DFT results

r2SCAN run on AgCu₄Sb₃Sr₂ [P4̄m2] finished: total DOS at the Fermi energy calculated with SOC = 0.26 per eV per atom
r2SCAN run on CaFeIrSi2 [I-4m2] finished: total DOS at the Fermi energy calculated with SOC = 0.39 per eV per atom, atomisation energy per atom including spin-orbit effects = 5.15 eV/atom
r2SCAN run on Mg₂PPd₂Pt₄ [I4/mmm] finished: total DOS at the Fermi energy calculated with SOC = 0.40 per eV per atom
r2SCAN run on Mn₄Sb₂Si [I4/mcm] finished: total DOS at the Fermi energy calculated with SOC = 0.49 per eV per atom
r2SCAN run on RuSnY [P4/nmm] finished: total DOS at the Fermi energy calculated with SOC = 0.65 per eV per atom
r2SCAN run on Y3ScPt12 [P4/mmm] finished: total DOS at the Fermi energy calculated with SOC = 0.74 per eV per atom, atomisation energy per atom including spin-orbit effects = 5.90 eV/atom
r2SCAN run on V2NiPt3 [Cmmm] finished: total DOS at the Fermi energy calculated with SOC = 0.95 per eV per atom, atomisation energy per atom including spin-orbit effects = 5.37 eV/atom
r2SCAN run on BiP₂Sc₃ [P6₃/mmc] finished: total DOS at the Fermi energy calculated with SOC = 0.39 per eV per atom
r²SCAN+rVV10 run on BaSe₆Ta₃ [P6₃/mcm] finished: total DOS at the Fermi energy calculated with SOC = 0.40 per eV per atom
r2SCAN run on CoCuPt [Pmmn] finished: total DOS at the Fermi energy calculated with SOC = 0.64 per eV per atom, atomisation energy per atom including spin-orbit effects = 4.64 eV/atom
r2SCAN run on AuLa₃Mg₃Tl₂ [P6̄2m] finished: total DOS at the Fermi energy calculated with SOC = 0.92 per eV per atom
r2SCAN run on B₆Hf₂Zr [P6/mmm] finished: total DOS at the Fermi energy calculated with SOC = 0.08 per eV per atom, atomisation energy per atom including spin-orbit effects = 7.15 eV/atom